{"formula": "Ac4IrCSeI", "sg": "Pm", "case": "(001) surface", "xc": "r²SCAN", "surface energy γ [J/m^2]": 0.26}
{"formula": "Pd₃NiO₄", "sg": "#65", "xc": "r²SCAN+U", "net magnetization [μB per atom]": 0.00}
{"formula": "VRhSr₂O₆", "sg": "#87", "xc": "r²SCAN+U", "high-frequency dielectric constant ε∞": 10.63, "minimum optical vibrational frequency [cm-1]": 5, "maximum phonon frequency ω_max at Γ (with NAC) [cm-1]": 777, "maximum refractive index n over all polarization directions": 3.27, "largest principal value of Z*(V) [e]": 11.22}
{"formula": "Cu₄MnGd (131)", "sg": "#65", "xc": "r²SCAN", "E_vac − EF [eV]": 3.81}
{"formula": "ZnGeTe2", "sg": "P3m1", "xc": "r²SCAN+rVV10", "net magnetization [μB per atom]": 0.00}
{"formula": "LuZrHgTl5", "sg": "P4/mmm", "xc": "r²SCAN", "volumetric mass density [g/cc]": 12.61, "formation energy with respect to competing phases [meV per atom]": 79, "cohesive energy (E_coh) [eV atom⁻¹]": 2.70, "electronic DOS g(EF) [per eV per atom]": 0.44}
{"formula": "TiPt₅Mg₃Sr₃O₁₈", "sg": "#149", "xc": "r²SCAN", "enthalpy of formation [eV atom⁻¹]": -1.91}
{"formula": "SiC", "sg": "P63", "xc": "r²SCAN", "enthalpy of formation [eV atom⁻¹]": -0.21, "observed": "SiC (phase not stated): formation enthalpy -15 kcal/mol, or -0.325 eV/atom (298 K)"}
{"formula": "PtMgCu₂O₄", "sg": "#65", "xc": "r²SCAN+U", "largest atom-resolved magnetic moment [μ_B]": 0.62, "magnetization [T]": 0.00, "energy gain of the FM state over the most stable alternative spin configuration [meV per magnetic atom]": -9.2}
{"formula": "Re₂CrMgLi₂B₆P₁₂", "sg": "#8", "xc": "HSE06", "volumetric mass density [g/cc]": 4.67, "formation energy with respect to competing phases [meV per atom]": 115}
{"formula": "AlGaO₃", "sg": "#148", "xc": "HSE06", "cell volume per atom [A^3/atom]": 9.0}
{"formula": "Os₄Ni₂Sc₃", "sg": "#12", "xc": "r²SCAN, Reuss's bound at 300 K", "bulk modulus in the Reuss approximation at room temperature from the r2SCAN meta-GGA [GPa]": 205.9}
{"formula": "MgGe₃Te₄", "sg": "#8", "case": "temperature: 600, bands: hse06, carriers: holes, doping: 19", "xc": "perturbation theory (r²SCAN)", "high-frequency dielectric constant used as input to AMSET": 29.1}
{"formula": "Mg₇NaK₃Rb₃H₈F₁₃", "sg": "#25", "case": "carriers: holes", "xc": "HSE06", "HSE06 hole effective mass along the lightest direction [m_e]": 0.79, "assured hole DOS mass mdh calculated with the HSE06 hybrid functional [m_e]": 1.13, "valence-band Nv*K* at the HSE06 level": 0.9, "assured Nv*K* for holes (HSE06)": 0.9, "HSE06 minimum direct VB1–VB2 splitting near the VBM [eV]": 1.79}
{"formula": "SnPtSe", "sg": "#29", "xc": "HSE06, on the structure from r²SCAN+rVV10, of the electrons alone, at long wavelengths", "HSE06 birefringence": 0.087, "refractive index n (HSE06)": 4.299}
{"formula": "CuLi₃S₈", "sg": "#148", "xc": "r²SCAN, from the Fermi surface", "mean plasma energy ħω_p [eV]": 3.21}